Ca4C3 (P2/m, no. 10) | DFT-r2SCAN | formation energy: -0.1 eV/atom
Mn3Pd (P63/mmc) | DFT-r2SCAN | density: 7.70 g/cm³ | energy above competing phases: 22 meV/atom | cohesive energy: 3.70 eV/atom | states at Fermi level: 0.53 per eV per atom